DFT results

compound & theory & remark & result \\
\hline
orthorhombic Ag$_{3}$PS$_{4}$(010) grown on rhombohedral Bi$_{2}$Te$_{3}$(0001) & r2SCAN+rVV10 with HSE06 band edges & - & valence offset (film less substrate) -0.52 eV; conduction offset (film less substrate) 1.69 eV \\
film of cubic HfRu(110) on monoclinic Bi$_{2}$In$_{4}$S$_{9}$(001) & r2SCAN+rVV10 with HSE06 band edges & this method failed a lab check: a barrier's change between two metals on one substrate & electron barrier 0.23 eV \\